{"formula": "Sn3As2S6", "sg": "P-3", "xc": "r2SCAN+SOC", "r2SCAN gap with the coupling [eV]": 0.48}
{"formula": "BiAl(BO3)2", "sg": "C2, no. 5", "xc": "r2SCAN+SOC", "r2SCAN gap with the coupling [eV]": 4.28}
{"formula": "MgV2Te2O10", "sg": "P-1, no. 2", "xc": "r2SCAN+SOC", "r2SCAN gap with the coupling [eV]": 2.21}
{"formula": "C10H12N2", "sg": "Cc, no. 9", "xc": "r2SCAN+SOC", "r2SCAN gap with the coupling [eV]": 2.95}
{"formula": "cesium strontium magnesium fluoride Cs2SrMgF6", "sg": "P4/mmm, no. 123", "xc": "r2SCAN+SOC", "r2SCAN gap with the coupling [eV]": 7.39}
{"formula": "Rb2PbTe3O12", "sg": "R-3m, no. 166", "xc": "r2SCAN+SOC", "r2SCAN gap with the coupling [eV]": 1.37}
{"formula": "KAsBr4", "sg": "C2/c, no. 15", "xc": "r2SCAN+SOC", "r2SCAN gap with the coupling [eV]": 2.96}
{"formula": "germanium(IV) oxide", "sg": "C2, no. 5", "experiment": "GeO2 (rutile, P42/mnm): band gap 4.68 eV", "xc": "r2SCAN+SOC", "r2SCAN gap with the coupling [eV]": 4.39}
{"formula": "NaBrO4·H2O", "sg": "C2/c", "xc": "r2SCAN+SOC", "r2SCAN gap with the coupling [eV]": 4.25}
{"formula": "Rb2PtTeS", "sg": "Imm2", "xc": "r2SCAN+SOC", "r2SCAN gap with the coupling [eV]": 1.17}
{"formula": "ScPS4", "sg": "P-1", "xc": "r2SCAN+SOC", "r2SCAN gap with the coupling [eV]": 2.01}
{"formula": "K2HgSnO4", "sg": "C2", "xc": "r2SCAN+SOC", "r2SCAN gap with the coupling [eV]": 1.77}
{"formula": "C17H14O2", "sg": "Cc, no. 9", "xc": "r2SCAN+SOC", "r2SCAN gap with the coupling [eV]": 2.09}
{"formula": "Rb2ICl", "sg": "R-3m, no. 166", "xc": "r2SCAN+SOC", "r2SCAN gap with the coupling [eV]": 4.12}
{"formula": "sodium iron aluminum hydride NaFeAlH6", "sg": "P312, no. 149", "xc": "r2SCAN+SOC", "r2SCAN gap with the coupling [eV]": 1.66}
{"formula": "dilithium hydroxide chloride", "sg": "Pnma, no. 62", "xc": "r2SCAN+SOC", "r2SCAN gap with the coupling [eV]": 5.86}
{"formula": "rubidium tin chloride RbSn3Cl7", "sg": "C2/m, no. 12", "xc": "r2SCAN+SOC", "r2SCAN gap with the coupling [eV]": 2.56}
{"formula": "bismuth metaphosphate", "sg": "P2_1/c, no. 14", "xc": "r2SCAN+SOC", "r2SCAN gap with the coupling [eV]": 4.25}
{"formula": "yttrium gold selenide YAuSe2", "sg": "Pc, no. 7", "xc": "r2SCAN+SOC", "r2SCAN gap with the coupling [eV]": 0.70}
{"formula": "silver tetrabromoaluminate", "sg": "P-42c, no. 112", "xc": "r2SCAN+SOC", "r2SCAN gap with the coupling [eV]": 3.56}
{"formula": "thallium gallium molybdenum oxide TlGaMo2O8", "sg": "P-3m1, no. 164", "xc": "r2SCAN+SOC", "r2SCAN gap with the coupling [eV]": 4.39}
{"formula": "(AsCl3)3(Cl2)", "sg": "Cm, no. 8", "xc": "r2SCAN+SOC", "r2SCAN gap with the coupling [eV]": 2.80}
{"formula": "RaSr2(PO4)2", "sg": "R-3m, no. 166", "xc": "r2SCAN+SOC", "r2SCAN gap with the coupling [eV]": 6.02}
{"formula": "thio-LISICON Li4GeS4", "experiment": "band gap 4.13 eV (orthorhombic)", "xc": "r2SCAN+SOC", "r2SCAN gap with the coupling [eV]": 2.96}